Calculated properties

Cs2WCl6, (110) film, about 7 Å thick, with Br for the outermost Cl by hybrid DFT (HSE06) -> calculated Eg^dir 0.466 eV
Si3H, neutral H-site vacancy in a sheet, supercell size: 32 atoms by HSE06@PBE -> ionization potential 5.0 eV
GaAlPN in Pmm2, neutral Ga-on-Al antisite, 32 atoms per supercell, pure elements as reference by DFT (r2SCAN) (remark: doubtful: it includes the strain energy of another functional's geometry) -> formation energy 1.1 eV
Ti2MoAl in Fm-3m, neutral Al-on-Mo antisite, 32-atom cell, from the pure elements by MACE-MPA-0 (machine-learned potential) -> formation energy -0.3 eV
Sn3GeO4 in P2_1, nanosheet, layer count 1 by rev-vdW-DF2 -> cleavage energy 0.3 J m-2
Zr2S3Se in P3m1, As replacing S (site 2 of 3), sublattice concentration 1/12 by DFT (LDA) -> energy of substitution 2.2 eV
InGaAlAs3 in P1, neutral In-on-As antisite (site 3 of 6), 24-atom cell, from the pure elements by PET-OMat-S+D3(BJ) (machine-learned potential) -> formation energy 2.0 eV
BeGePAs in R3m, neutral As-site vacancy, 28 atoms per supercell, pure elements as reference by DFT (LDA) (remark: doubtful: it includes the strain energy of another functional's geometry) -> formation energy 2.2 eV
Zr2TaNb5N5 in Pmm2 by r²SCAN+SOC -> density of electronic states g(E) within roughly 0.4 eV on either side of the Fermi level 0.549 states/eV per atom
Al4GeO8 in C2/m, neutral O-site vacancy (next to 2 Al and 1 Ge), 26 atoms per supercell, pure elements as reference by DFT (LDA) (remark: doubtful: it includes the strain energy of another functional's geometry) -> formation energy 6.0 eV
TaMoS3Te in P3m1, neutral Ta self-interstitial, supercell size: 24 atoms by optB88-vdW (remark: doubtful) -> density of electronic states g(E) within roughly 0.4 eV on either side of the Fermi level 0.272 states/eV per atom
alpha-B by DFT (PBE) -> calculated E_gap 1.5 eV; vs experimental value: B (phase not stated): band gap 1.5 eV (approximate)